DFT results

AlCo5 in P-62m by r2SCAN → shear modulus 79.1 GPa, Young's modulus 210 GPa, Poisson ratio 0.33, density 8.03 g/cm³, hydrostatic bulk modulus 203 GPa, universal anisotropy index 0.47